Computed values

| crystal | symmetry | system | functional | result |
|---|---|---|---|---|
| VPtTe4 | P2/m | -2.4% biaxial strain in the (001) plane | GGA-PBEsol | first-shell V bond distance (max.) 2.697 angstrom; out-of-plane strain ε⊥ for the (001) orientation 2.539 % |
| V₂WCN₂ | Amm2, orthorhombic | - | GGA-PBEsol | first-shell V bond distance (max.) 2.103 angstrom |
| Zr₂WVO₈ | Cmmm, orthorhombic | (001) plane strained biaxially by -0.5% | r²SCAN | first-shell V bond distance (max.) 2.154 angstrom; out-of-plane strain ε⊥ for the (001) orientation 0.356 % |
| Hf₂VS₆ | C2/m, monoclinic | (010) plane strained biaxially by +1.2% | PBE+D3(BJ) | first-shell V bond distance (max.) 2.407 angstrom; out-of-plane strain ε⊥ for the (010) orientation -0.306 % |
| VSnS4 | Cmmm | at 3 GPa | GGA-PBEsol | first-shell V bond distance (max.) 2.338 angstrom; relative volume variation -3.137 % |
| TiV2NbO8 | Cmm2 | - | GGA-PBEsol | first-shell V bond distance (max.) 2.020 angstrom |
| beta-Mn₂V₂O₇ | C2/m, monoclinic | -1.2% [010] uniaxial strain | GGA-PBE | first-shell V bond distance (max.) 1.805 angstrom; mean transverse normal strain 0.396 % |
| InCrV₂O₈ | C2/m, monoclinic | (001) plane strained biaxially by -2% | GGA-PBEsol | first-shell V bond distance (max.) 1.769 angstrom; out-of-plane strain ε⊥ for the (001) orientation 1.624 % |
| Ta₂VTiSi₄ | Pmm2, orthorhombic | - | r²SCAN | first-shell V bond distance (max.) 3.060 angstrom |
| VNb₂TaO₈ | P2/m, monoclinic | -2% [100] uniaxial strain | GGA-PBE | first-shell V bond distance (max.) 2.007 angstrom; mean transverse normal strain 0.764 % |
| MnVNP | Cc, monoclinic | (001) plane strained biaxially by -1.6% | GGA-PBEsol | first-shell V bond distance (max.) 2.105 angstrom; out-of-plane strain ε⊥ for the (001) orientation 1.568 % |
| TaVS₅ | Pmm2, orthorhombic | P = 6 GPa | DFT-LDA | first-shell V bond distance (max.) 2.472 angstrom; relative volume variation -5.333 % |
| beta-Zn₂V₂O₇ | C2/m, monoclinic | -2.4% [100] uniaxial strain | r²SCAN | first-shell V bond distance (max.) 1.764 angstrom; mean transverse normal strain 0.821 % |
| NbTaV₂Si₄ | Pmmm, orthorhombic | P = 8 GPa | GGA-PBEsol | first-shell V bond distance (max.) 2.916 angstrom; relative volume variation -4.047 % |
| VSn₃S₆Se₂ | P2/m, monoclinic | (001) plane strained biaxially by -0.8% | PBE+D3(BJ) | first-shell V bond distance (max.) 2.496 angstrom; out-of-plane strain ε⊥ for the (001) orientation 0.946 % |
| TaV3O8 | Amm2 | -0.5% uniaxial strain along [010] | GGA-PBEsol | first-shell V bond distance (max.) 2.025 angstrom; mean transverse normal strain 0.216 % |
| Ti₃VSi₃Ge | Pm, monoclinic | (010) plane strained biaxially by -1% | GGA-PBEsol | first-shell V bond distance (max.) 3.010 angstrom; out-of-plane strain ε⊥ for the (010) orientation 1.017 % |
| TaVO₅ | P2/m, monoclinic | P = 10 GPa | GGA-PBEsol | first-shell V bond distance (max.) 2.083 angstrom; relative volume variation -8.171 % |
| VNbSe₄ | Cmmm, orthorhombic | - | GGA-PBEsol | first-shell V bond distance (max.) 2.482 angstrom |
| HfV₃Si₄ | Pmm2, orthorhombic | - | GGA-PBE | first-shell V bond distance (max.) 3.161 angstrom |
| VRuO₄ | Cmmm, orthorhombic | (001) plane strained biaxially by +2% | GGA-PBE | first-shell V bond distance (max.) 1.941 angstrom; out-of-plane strain ε⊥ for the (001) orientation -1.702 % |
| Nb₂VN₃ | Cm, monoclinic | +2% [001] uniaxial strain | GGA-PBE | first-shell V bond distance (max.) 2.212 angstrom; mean transverse normal strain -0.448 % |
| VWN₂ | Pmn2₁, orthorhombic | (001) plane strained biaxially by +3% | r²SCAN | first-shell V bond distance (max.) 2.014 angstrom; out-of-plane strain ε⊥ for the (001) orientation -3.196 % |
| VNbO4 | Cmmm | -1.2% uniaxial strain along [100] | GGA-PBEsol | first-shell V bond distance (max.) 1.978 angstrom; mean transverse normal strain 0.251 % |
| Hf₂VPtSi₄ | Pm, monoclinic | +2% [100] uniaxial strain | r²SCAN | first-shell V bond distance (max.) 3.148 angstrom; mean transverse normal strain -0.747 % |
| WVO₄ | P2/m, monoclinic | +0.75% [001] uniaxial strain | GGA-PBE | first-shell V bond distance (max.) 2.004 angstrom; mean transverse normal strain -0.276 % |
| NaLiV2O6 | C2/c | -1% biaxial strain in the (001) plane | GGA-PBEsol | first-shell V bond distance (max.) 1.792 angstrom; out-of-plane strain ε⊥ for the (001) orientation 0.452 % |
| MoVSn₂Se₈ | P2/m, monoclinic | P = 2 GPa | rev-vdW-DF2 | first-shell V bond distance (max.) 2.510 angstrom; relative volume variation -4.286 % |
| VPtNi | Imm2, orthorhombic | +1% [100] uniaxial strain | GGA-PBEsol | first-shell V bond distance (max.) 2.721 angstrom; mean transverse normal strain -0.307 % |